Simulation summary

Calculations on Co diffusion along the (10-11)[1-210] symmetric tilt grain boundary in hcp Ru with DFT (PBEsol) (remark: the same calculation in r2SCAN missed its lab check) yield a segregation energy from the energetically most favorable site in bulk ruthenium (negative if exothermic) of -0.44 eV.